Formula & Space group & Method & ΔH$_{f}$ [eV/atom] \\
\hline
trigonal Bi$_{2}$TaHf$_{3}$As$_{2}$ & P3m1 & PET-OMAD-S (machine-learned potential) & -0.47 \\